{"formula": "LaYCu2Ge2", "sg": "P-3m1", "xc": "rev-vdW-DF2", "remark": "doubtful: it includes the strain energy of another functional's geometry", "formation energy per atom [eV atom⁻¹]": -0.68}
{"formula": "LiBaBi", "sg": "P-6m2", "xc": "PBEsol", "atomic volume [Å³/atom]": 32.4}
{"formula": "La1 Rh2 Zn3", "sg": "P6/mmm", "case": "-1% [1-100] uniaxial strain", "xc": "r2SCAN", "mean lateral strain ε_lat [%]": 0.357}
{"formula": "In3GaAlP5", "sg": "R3m", "xc": "PET-OMAD-S (machine-learned potential)", "lowest Γ-point phonon frequency excluding acoustic modes (imaginary reported as negative) [cm-1]": 40.95, "Tr(κL)/3 at 300 K [W m-1 K-1]": 24.35, "lattice thermal conductivity perpendicular to the c axis at 300 K [W m-1 K-1]": 27.85, "c-axis lattice thermal conductivity at 300 K [W m-1 K-1]": 17.35, "Tr(κL)/3 at 300 K with zero isotopic mass variance [W m-1 K-1]": 24.58}
{"formula": "Al2 In6 O1", "sg": "Fm-3m", "case": "lattice parameters set to Sc6Al2O values", "xc": "r2SCAN", "remark": "doubtful", "average DOS within approximately ±0.2 eV of the Fermi level [states/eV per atom]": 0.381}
{"formula": "Cd1 Ti2", "sg": "I4/mmm", "case": "lattice parameters set to Ti2Zn values", "xc": "HISS", "lowest Γ-point phonon frequency excluding acoustic modes (imaginary reported as negative) [cm-1]": 201.4}
{"formula": "Ga3 K3 S3 Se1 Te2", "sg": "P31m", "case": "lattice parameters set to Tl3Ga3S3Te2Se values", "xc": "r²SCAN+D3(BJ)", "remark": "doubtful: a control may not isolate what it is meant to, or may not be quite as described; without LO-TO splitting", "maximum zone-center phonon frequency (no LO-TO splitting) [cm-1]": 266}
{"formula": "Ga4 S1 Se2 Te1", "sg": "Cm", "xc": "r²SCAN+D3(BJ)", "atomic volume [Å³/atom]": 25.3}
{"formula": "CuSiSO2", "sg": "Pmc21", "case": "at 4 GPa", "xc": "rVV10", "remark": "without LO-TO splitting", "maximum zone-center phonon frequency (no LO-TO splitting) [cm-1]": 915}
{"formula": "In1 Sn1", "sg": "C2/m", "xc": "LDA", "average DOS within approximately ±0.2 eV of the Fermi level [states/eV per atom]": 0.473, "mean Fermi velocity ⟨vF⟩ [10⁵ m/s]": 12.93}
{"formula": "Nb3 Ni1", "sg": "Pm-3n", "case": "lattice parameters set to Nb3Pt values", "xc": "TM", "calculated energy band gap [eV]": 0.00}
{"formula": "Mo1 N2 Zn1", "sg": "P63/mmc", "xc": "LDA", "remark": "without LO-TO splitting", "maximum zone-center phonon frequency (no LO-TO splitting) [cm-1]": 739}
{"formula": "B2 Ca1 Ge1 O6", "sg": "R-3", "xc": "AFQMC", "cohesive energy Ec [eV atom⁻¹]": 6.090}
{"formula": "Cu2HgBr2I2", "sg": "P1", "xc": "TM", "hole eff. mass (directional harmonic avg.) [mₑ]": 0.734}
{"formula": "Cd1 In2 Ni9", "sg": "P-3m1", "xc": "MACE-MPA-0 (machine-learned potential)", "compression modulus [GPa]": 151}
{"formula": "Cd1 S3 Se1 Zn3", "sg": "R3m", "case": "applied [0001]–[11-20] shear of +1.5%", "xc": "Stillinger-Weber (force field)", "lowest Γ-point phonon frequency excluding acoustic modes (imaginary reported as negative) [cm-1]": 58.78}
{"formula": "InAl2Sb3", "sg": "I-4m2", "xc": "r2SCAN", "compression modulus [GPa]": 52}
{"formula": "N2 Zr3", "sg": "R-3m", "case": "+1.2% [1-100] uniaxial strain", "xc": "PBEsol", "calculated energy band gap [eV]": 0.00}
{"formula": "SrRhSi3", "sg": "I4mm", "xc": "PBEsol", "elastic stiffness coefficient c33 [GPa]": 186.5, "elastic stiffness coefficient c44 [GPa]": 60.53, "polarization-averaged intraband plasma energy [eV]": 4.337, "ωp (basal plane) [eV]": 4.174, "c-axis Drude plasma frequency [eV]": 4.646, "(ρλ)_avg over directions [10⁻¹⁶ Ω m²]": 16.32}
{"formula": "As1 Ga3 In3 P5", "sg": "P3m1", "xc": "PBEsol", "ΘD (elastic) [K]": 329.1}
{"formula": "Cd4 S2 Se3 Zn1", "sg": "Imm2", "xc": "PBEsol", "remark": "without LO-TO splitting", "maximum zone-center phonon frequency (no LO-TO splitting) [cm-1]": 303}
{"formula": "Ag1 Na3 O2", "sg": "Ibam", "xc": "HISS+SOC", "calculated minimum direct energy gap [eV]": 3.093}
{"formula": "Mg2 Rh1", "sg": "I4/mcm", "xc": "BEEF-vdW", "atomic volume [Å³/atom]": 19.0}
{"formula": "Si (elemental silicon)", "sg": "C2/m", "case": "-1% [100] uniaxial strain", "xc": "PET-OMat-S (machine-learned potential)", "total energy per atom referenced to zero strain [meV atom⁻¹]": 0.762, "axial stress under uniaxial loading (tensile positive) [GPa]": -1.151}